First-principles data

Compound  Symmetry  Functional  Remark  Lowest optical phonon at the zone centre (negative if imaginary) [cm⁻¹]
HfMg$_2$GeO$_6$  R3  DFT-PBE  doubtful  147.1